Calculations on rhombohedral RuCuBi2O6 (space group R3) with optPBE-vdW (remark: not the ground state) yield a magnetic moment per atom of 0.29 μ_B/atom.
With r2SCAN+SOC, we obtain for Fe3Ge (space group Pm-3m) a magnetic moment per atom of 1.95 μ_B/atom. In the lab, Fe3Ge (Pm-3m) shows a saturation moment per atom of 1.65 μB (cubic).
With LDA+U, we obtain for cubic Gd3GaO (space group Pm-3m) (remark: not the ground state) a magnetic moment per atom of 4.33 μ_B/atom.
Calculations on hexagonal PtNi5 (space group P-6m2) (under biaxial strain of +1.5% in the (0001) plane) with MS-B86bl yield a magnetic moment per atom of 0.72 μ_B/atom.